Simulation summary

HSE06 predicts that Ag2CdGaF8 in P2/m has a largest sphere-integrated Ag moment magnitude of 0.34 μ_B and a largest sphere-integrated F moment magnitude of 0.11 μ_B.